Computed values

Formula; Space group; Functional; K0 [GPa]
ZnCu2GeTe4; I-42m, tetragonal; r2SCAN; 54